Computed values

[r2SCAN+D4] ordered CdSe0.5Te0.5(100) slab (P4/nmm, tetragonal), thickness t = 8.3 Å: electron affinity = 3.7 eV
[r2SCAN+D3(BJ)] ε-indium monoselenide (P-6m2, hexagonal), Re_In (site 1 of 2), 25% Re doping: lattice constant a = 4.053 Å, lattice constant c = 14.96 Å, mean distance from the doped site to its 4 nearest neighbours = 2.412 Å, change in volume per atom = -10.00 %
[PBEsol] Cd3SnSe4(100) slab (I-42m, tetragonal), thickness t = 6.2 Å: electron affinity = 4.9 eV
[MS0] Sr2Pt3Sn (R-3m, rhombohedral), Pt_i[0], calculated in a cell of 24 atoms: density of states within about 0.4 eV of the Fermi level = 0.426 states/eV per atom
[r2SCAN] La5As4Bi (R-3m), (11-20) surface, 4.4 Å film: electron affinity = 2.6 eV
[r2SCAN-L] CdGa2SnO6 (C2/c), (001) surface, 11.1 Å film: computed band gap = 1.0 eV
[PBEsol] ordered GeS0.4Se0.4Te0.2 (Cm, monoclinic): lattice constant a = 13.41 Å, lattice constant b = 3.919 Å, lattice constant c = 9.542 Å, density = 5.414 g/cm³, mean distance to the nearest neighbour = 2.587 Å, β of the conventional cell = 119.3 °
[MGGAC] InAl2B3N6 (Cm), neutral Al vacancy (4-fold site), 36-atom cell (remark: doubtful: the moment doesn't fit the electron count, so bands are partly filled on this k-mesh): net spin moment of the cell = 2.328 μB, largest spin moment on one atom = 0.535 μB
[SOGGA] Ba2Au (I4/mmm, tetragonal), La_Ba, sublattice concentration 1/18: density of states within about 0.4 eV of the Fermi level = 0.950 states/eV per atom
[PBEsol] SrCa6Mg2 (P4/mmm), Cd substituting for Ca (site 2 of 3), 1 in 24: substitution energy = -0.3 eV
[PBEsol] MgMn2Rh3 (P4/mmm, tetragonal): density of states within about 0.4 eV of the Fermi level = 0.786 states/eV per atom, spin polarisation near the Fermi level = 67.24 %, largest spin moment on one atom = 3.241 μB
[PBEsol] PdZn3(111) slab (Pm-3m, cubic), thickness t = 4.4 Å: work function = 4.6 eV
[PBEsol] double perovskite Ba2CdWO6 (Fm-3m), Li substituting for Cd, 1 in 4 (remark: doubtful): substitution energy = -0.1 eV
[SevenNet-l3i5 (machine-learned potential)] Na2LiCoH6 (Fm-3m): volume = 9 Å³ per atom
[PBEsol] PbFe2P4O14 (P-1, triclinic), N_O (site 1 of 7), sublattice concentration 1/28 (remark: not the ground state): net spin moment of the cell = 19 μB, largest spin moment on one atom = 3.950 μB
[MACE-MPA-0 (machine-learned potential)] Sr3AlO (Pm-3m, cubic): formation energy = -1.2 eV per atom
[rev-vdW-DF2] Mg8YAg4 (C2/m, monoclinic), Cd_Mg (12-fold site), sublattice concentration 1/16 (remark: doubtful: it includes the strain energy of another functional's geometry): substitution energy = -0.1 eV
[r2SCAN] ordered Ge0.5Si0.5O2 (P-421m, tetragonal), v_O[0] (next to 2 Ge and 1 Si), supercell size: 24 atoms, reference: pure elements: formation energy = 5.2 eV
[HSE06] Mg2PdAu8 (C2/m, monoclinic): density of states within about 0.4 eV of the Fermi level = 0.229 states/eV per atom
[PBEsol] MgZn2Te3 (Cmc21, orthorhombic): formation energy = -0.5 eV per atom
[HSE06] LaBiO4 (C2/c, monoclinic): formation energy = -2.0 eV per atom
[HSE06] infinite-layer CaCuO2, W_Ca, 25% W doping: density of states within about 0.4 eV of the Fermi level = 0.214 states/eV per atom
[r2SCAN+D3(BJ)] zirconium disulfide (R-3m, rhombohedral): volume = 23 Å³ per atom
[PBEsol] Cs2Hg3I8 (Cm, monoclinic), v_I[0] (site 2 of 5), calculated in a cell of 26 atoms (remark: doubtful: the moment doesn't fit the electron count, so bands are partly filled on this k-mesh): net spin moment of the cell = 0.833 μB, largest spin moment on one atom = 0.213 μB